First-principles data

[HSE] F_O in low-density a-InGaZnO4 (5.53 g/cm³), O site originally coordinated by Ga (1.91 Å) and three Zn (2.01, 2.03, 2.19 Å), E_F at the CBM, referenced to ½F2 and ½O2 (remark: a learned potential made the glass; not checked against measurements; one site in one model): formation energy of the defect in the +1 charge state = -1.07 eV, formation energy of the defect in the -1 charge state = -0.12 eV
[optB88-vdW//rev-vdW-DF2] CHCHCHCHCH on Co(0001) (remark: the same calculation in rev-vdW-DF2 missed its lab check): formation energy w.r.t. CH4(g) + H2(g) = 4.73 eV
[RPBE//rev-vdW-DF2] CH3CHCH* on Co/Si-terminated CoSi(100) (remark: the same calculation in rev-vdW-DF2 missed its lab check): formation energy w.r.t. CH4(g) + H2(g) = 2.81 eV
[r2SCAN+rVV10//rev-vdW-DF2] SiClCH3 on Mo(110) (remark: the same calculation in rev-vdW-DF2 missed its lab check; some starts fell apart, so it may be short-lived): formation energy with CH4(g), SiH4(g), HCl(g) and H2(g) as reference species = -1.98 eV
[rev-vdW-DF2] adsorbed Ta(NH)Cl2 on ε-TaN(10-11) (N termination) (remark: this method missed its lab check; some starts fell apart, so it may be short-lived): formation energy referenced to solid Ta and gas-phase HCl, NH3 and H2 = -5.67 eV
[optB88-vdW//rev-vdW-DF2] Ru(CH2C(CH)CH2)(C6H6)* on Ru(0001) (remark: the same calculation in rev-vdW-DF2 missed its lab check): formation energy relative to Ru(s), CH4(g) and H2(g) = 8.58 eV
[rev-vdW-DF2] Ni(iPr-dad) adsorbed on Al/Ni-terminated NiAl(110), iPr-dad: 1,4-diisopropyl-1,4-diazabutadiene (remark: this method missed its lab check): formation energy referenced to solid Ni and gas-phase CH4, NH3 and H2 = 6.85 eV
[HISS] Cl on O's site in amorphous In-Ga-Zn oxide (In:Ga:Zn = 10:1:1), at an O site originally bonded to In at 2.15 Å, In at 2.15 Å, In at 2.21 Å, In at 2.21 Å, Fermi level at the conduction band minimum, against ½Cl2 and ½O2 (remark: a learned potential made the glass; not checked against measurements; one site in one model): formation energy of the defect in the +1 charge state = 3.16 eV
[RPBE//rev-vdW-DF2] Ni(CH3N(CH2)CH2CH2N(CH3)CH3) adsorbate on NiSi(111) with mixed Ni/Si termination (remark: the same calculation in rev-vdW-DF2 missed its lab check): formation energy referenced to solid Ni and gas-phase CH4, NH3 and H2 = 6.25 eV
[RPBE//rev-vdW-DF2] HCO on Si-terminated hexagonal MoSi2(10-11) (remark: the same calculation in rev-vdW-DF2 missed its lab check): formation energy w.r.t. CH4(g) + H2O(g) + H2(g) = 1.80 eV
[rev-vdW-DF2] CHNH2 adsorbed on Si-terminated CoSi2(111) (remark: this method missed its lab check): formation energy w.r.t. CH4(g) + NH3(g) + H2(g) = 1.21 eV
[r²SCAN] O interstitial near the o-HfO2(100)/a-SiO2 interface, 6.2 Å into the amorphous SiO2 from interface 2, bonded to 2 Si at charge 0, bonded to 2 Si at charge -2, Fermi level at the VBM of orthorhombic HfO2, against O2 molecules (remark: one site in one model; the defect moves or rebonds away from this site; its depth differs with its charge; not checked against measurements): formation energy, charge state -1 = 3.99 eV
[RPBE//rev-vdW-DF2] N(CH3)2 adsorbed on Al/Ir-terminated IrAl(110) (remark: the same calculation in rev-vdW-DF2 missed its lab check): formation energy w.r.t. CH4(g) + NH3(g) + H2(g) = 2.59 eV
[optB88-vdW//rev-vdW-DF2] Ir(CH3C(O)CC(CH3)O)(CO)2* on Ir(111) (remark: the same calculation in rev-vdW-DF2 missed its lab check): formation energy referenced to solid Ir and gas-phase CH4, H2O and H2 = 6.76 eV
[optB88-vdW//rev-vdW-DF2] SiBr2CH3 on W(110) (remark: the same calculation in rev-vdW-DF2 missed its lab check; some starts fell apart, so it may be short-lived): formation energy with CH4(g), SiH4(g), HBr(g) and H2(g) as reference species = -3.63 eV
[r²SCAN] N-doped amorphous In-Ga-O (one N_O, In:Ga = 1:1), in place of an O atom that was bonded to Ga at 1.98 and 2.04 Å and In at 2.16 and 2.54 Å, Fermi level at the bottom of the conduction band, with 1/2 N2 and 1/2 O2 as references (remark: a learned potential made the glass; not checked against measurements, and a related check on crystals missed; one site in one model): formation energy of the defect in the +1 charge state = 5.11 eV, formation energy of the defect in the -1 charge state = 3.85 eV